P on Si's site near the interface of SiO2 on Si(001) (model 3), 0.3 Å into the Si from interface 1 / hybrid DFT (HSE06) (remark: one site in one model; one charge is only metastable; this method missed its lab check) / transition level above valence band of Si (0/-1): 1.18 eV
CHCN(ads) → CH(ads) + CN(ads) on NiSi(010) (Ni–Si termination, axis order b < a < c) / harmonic transition-state theory on r²SCAN+rVV10//rev-vdW-DF2 (remark: the same calculation in rev-vdW-DF2 missed its lab check on barriers) / log10 of the forward rate constant in s⁻¹ (200 °C): 1.5 / log10 of the forward rate constant in s⁻¹ (300 °C): 3.4 / log10 of the forward rate constant in s⁻¹ (400 °C): 4.8 / log10 of the backward rate constant in s⁻¹ (300 °C, per site at unit coverages): 1.1
SiO2(101) (α-cristobalite, single SiOH: 4.9 nm⁻²), C atom (bonded to 3 H and In; one of 2 alike) of intact adsorbed InMe2(OiPr), coverage 0.61 per nm² / HSE06 ΔSCF on r²SCAN+rVV10 geometries (remark: its lab check passed, but had no case like this; at best metastable, as a reacted form is lower) / core-level C 1s binding energy (from the vacuum level of the adsorbate-free surface, calibrated to one measured line): 289.37 eV
orthorhombic ZrPbO3, K(Pb), on the 4h site with 8 O neighbours at a mean 2.73 Å / DD-RSH-CAM / distance from the K atom to its nearest neighbour, O (charge +1): 2.77 Å / displacement of the K atom from the lattice site (charge +1): 0.33 Å / distance from the K atom to its nearest neighbour, O (charge -1): 2.69 Å / displacement of the K atom from the lattice site (charge -1): 0.32 Å